DFT (PBEsol) predicts that the (010) surface of Cu2GeS3 (copper germanium sulfide) in Imm2 (22.1 Å thick) has a vacuum work function of 4.82 eV.
DFT (PBEsol) predicts that the neutral V_S defect (next to 1 Hf and 2 Zr) in a sheet of HfZr2S3Se3 (periodic cell with 27 atoms) (remark: doubtful) has a vacuum work function of 5.02 eV.
HSE06 hybrid DFT predicts that an IrCoAl2(110) slab in P4/mmm (6.2 Å thick) (remark: doubtful) has a vacuum work function of 4.80 eV.
r2SCAN+SOC predicts that an YScPt(10-10) slab in P-62m (12.2 Å thick) has a vacuum work function of 2.86 eV.
r2SCAN meta-GGA gives a (110) film of Ta3Nb4Rh (about 9 Å thick, with molybdenum in place of the outermost niobium) a vacuum work function of 4.65 eV.
BEEF-vdW predicts that the (11-20) surface of Co6PdNi in P3m1 (6.3 Å film) has a vacuum work function of 4.69 eV.
DFT-LDA gives a (100) film of WRh2Co (t_film ≈ 8 Å, surface ∥ parent {0001}_hex) a vacuum work function of 5.30 eV.
HISS predicts that a TiNiGe2(101) slab in P4/nmm (10.1 Å thick) has a vacuum work function of 4.78 eV.
HISS+SOC gives a Zr4NiCu(101) slab in P4/mcc (8.0 Å thick) a vacuum work function of 3.46 eV.
DFT (PBEsol) predicts that the (10-10) surface of MgScAu2 in P63/mmc (11.8 Å film) has a vacuum work function of 4.00 eV.
PBEsol+SOC predicts that a Zr2ZnAl(100) slab in I4/mmm (10.7 Å thick) has a vacuum work function of 3.83 eV.
HSE06 hybrid DFT predicts that a MgLaPdSi2(100) slab in I-4m2 (12.5 Å thick) has a vacuum work function of 3.77 eV.